Calculated properties

Calculations on the (110) surface of BaMg8Hg15Cd8S32 in I-4 with r²SCAN yield a γ_surf of 0.38 J m-2.
Calculations on Al3Ca3N5 in No. 2 with HSE yield a theoretical direct gap Eg^dir of 3.96 eV, a density of 3.11 g/cm³ and an energy above the lowest-energy combination of other phases of -7 meV atom⁻¹.
With the study of a defect (r²SCAN, against HSE06's band edges), we obtain for copper in an interstitial position in anatase (O2Ti) a defect formation energy at mid-gap under the most favorable growth conditions of -0.58 eV and an E_f(Cu_i) at EF = E_VBM + Eg/2 with μ_Cu at its elemental value of -0.58 eV.
Calculations on a palladium substitutional on zinc in BeSe4Zn3 in No. 215 with the study of a defect (r²SCAN, against HSE06's band edges) yield a defect formation energy at mid-gap under the most favorable growth conditions of 1.37 eV.
With GGA-PBEsol, we obtain for Sr3Cu8Sn4 in P63mc an enthalpy of formation of -0.28 eV/atom.
Calculations on Hg11Cd12FeO24 in C2/m with r²SCANh yield a volume of 15.4 Å3/atom.
Calculations on Ba8CaO16Sn7 in No. 1 with r²SCANh yield a magnetic moment of 0.00 Bohr magnetons per atom.
Calculations on the (0001) surface of Fe4Ga2Rh in No. 166 (slab: large) with BEEF-vdW, on RPBE's structures yield an adsorption energy ΔE_O calculated with the BEEF-vdW functional of 0.53 eV.